Calculated properties

## Nd3Ta2N6 in I4/mmm
r2SCAN results
remark: 4f moments left out
total magnetic moment per atom: 0.0 μB/atom

## H5Mn2Ni6 in R-3m, rhombohedral
r2SCAN results
total magnetic moment per atom: 0.8 μB/atom

## NaS4Zr2 in R-3m, rhombohedral
PBEsol results
ρ: 3.86 g/cm^3
density of states at the Fermi level: 0.38 per eV per atom

## Hf3Co4Cu2Al3 in P3m1
r2SCAN results
ρ: 9.60 g/cm^3
energy above the convex hull of competing phases: 37 meV per atom
cohesion energy: 5.17 eV atom⁻¹
density of states at the Fermi level: 0.36 per eV per atom